DFT results

formula & space group & theory & binding energy per atom relative to free atoms (SOC included) [eV per atom] & observed \\
\hline
LiCrHfS4 & Imma & r2SCAN meta-GGA & 4.77 & - \\
Co4IrS8 & C2/m, #12 & r2SCAN meta-GGA & 4.16 & - \\
PtS2 & P63mc & r2SCAN+rVV10 & 4.34 & PtS2 (P-3m1): cohesive energy = 4.25 eV per atom (heats of formation) \\
Zn4Ta2O9 & Pbcn, #60 & r2SCAN meta-GGA & 5.39 & - \\
K2TiOs3O12 & C2, #5 & r2SCAN meta-GGA & 5.19 & - \\
Na2PtH2F8 & C2/m, #12 & r2SCAN meta-GGA & 3.59 & - \\
NaCa3OsO6 & R-3c, #167 & r2SCAN meta-GGA & 5.39 & - \\
AlTaO4 & Cmmm, #65 & r2SCAN meta-GGA & 6.89 & - \\
YTiTaO6 & P21/c & r2SCAN meta-GGA & 7.18 & - \\
Ca2YTaO6 & Pc & r2SCAN meta-GGA & 6.74 & - \\
PtOF2 & Pca21 & r2SCAN+rVV10 & 3.70 & - \\
ScAlWO6 & P-31c, #163 & r2SCAN meta-GGA & 6.57 & - \\
HfP2O7 & P-1, #2 & r2SCAN meta-GGA & 6.14 & - \\
Na2YWO4(PO4) & Ibca, #73 & r2SCAN meta-GGA & 5.83 & - \\
K4Os2OCl10 & I4/mmm, #139 & r2SCAN+rVV10 & 3.67 & - \\
IrF6 & Pnma & r2SCAN+rVV10 & 3.40 & - \\
K6WP4 & P6_3mc, #186 & r2SCAN+rVV10 & 3.07 & - \\
CaWO4 & Cmc2_1, #36 & r2SCAN meta-GGA & 6.27 & - \\
Na5OsO4N & Cmcm, #63 & r2SCAN meta-GGA & 3.97 & - \\
ScOsO4 & P2_1/c, #14 & r2SCAN meta-GGA & 6.12 & - \\
W2Fe3Al2 & R3m, #160 & r2SCAN meta-GGA & 5.13 & - \\
Li4CuOsO6 & C2, #5 & r2SCAN meta-GGA & 4.57 & - \\
HfZr2S6 & C2/m, #12 & r2SCAN+rVV10 & 5.84 & - \\
Na6HfF12 & P-1, #2 & r2SCAN meta-GGA & 4.14 & - \\